At the DFT-PBEsol level, Rb2PtF6 (Fm-3m) shows a density ρ of 5.030 g/cm³, an avg. NN distance rNN of 2.191 Å, an a-axis length of 8.590 Å and a mean distance between the F site and its first-shell neighbors of 1.947 Å.
According to DFT (r2SCAN), Zr₃GeO₈ (C2/m) has a conduction-band effective mass of 0.66 m_e.